Calculated properties

HSE06 run on C on Si's site near the interface of nitrided SiO2 on the polar faces of 4H-SiC, 4H-SiC (0001) Si-face/SiO₂ after nitridation, interface 1, 5.8 Å into the 4H-SiC (remark: one site in one model; one charge is only metastable; this method missed its lab check) finished: thermodynamic charge-state transition energy (+2/+1) measured from the valence band top of 4H-SiC = -0.37 eV, thermodynamic charge-state transition energy (+1/0) measured from the valence band top of 4H-SiC = -0.11 eV, thermodynamic charge-state transition energy (0/-1) measured from the valence band top of 4H-SiC = 3.48 eV, thermodynamic charge-state transition energy (0/-2) measured from the valence band top of 4H-SiC = 3.40 eV, thermodynamic charge-state transition energy (-1/-2) measured from the valence band top of 4H-SiC = 3.33 eV
G0W0@ωB97X-D3(BJ)//ωB97X-D3(BJ) run on gaseous SnF3Br, name: bromotrifluorotin (remark: not checked against measurements) finished: EB of occupied level 2 (numbered from the HOMO, degenerate levels grouped) = 14.1 eV, EB of occupied level 3 (numbered from the HOMO, degenerate levels grouped) = 15.4 eV, EB of occupied level 4 (numbered from the HOMO, degenerate levels grouped) = 16.2 eV, EB of occupied level 5 (numbered from the HOMO, degenerate levels grouped) = 16.6 eV, EB of occupied level 6 (numbered from the HOMO, degenerate levels grouped) = 19.0 eV, EB of occupied level 7 (numbered from the HOMO, degenerate levels grouped) = 25.8 eV
r2SCAN+rVV10//rev-vdW-DF2 run on sublimation Yb2(dme)2(C3HF6O)6(s) → Yb2(dme)2(C3HF6O)6(g) (C3HF6O has SMILES [O-]C(C(F)(F)F)C(F)(F)F), ordered model of a disordered molecular solid, P21/c symmetry, primitive-cell Z = 2 (remark: the same calculation in rev-vdW-DF2 missed its lab check on differences between like compounds) finished: static energy of sublimation ΔE_sub, phonons and molecular vibrations excluded = 217.4 kJ/mol, Δ_subH at 298 K (approximated by static Δ_subE − 2RT) = 212.5 kJ/mol
r²SCAN run on vanadium disilicide (VSi₂) (space group P6₂22), one B atom captured by the V monovacancy, B with 4 Si and 3 V neighbors (remark: not checked against measurements) finished: vacancy trapping energy of interstitial boron neglecting zero-point energy (positive when trapping is favorable) = 0.46 eV, interstitial B–vacancy binding energy including zero-point energy (positive = attractive) = 0.45 eV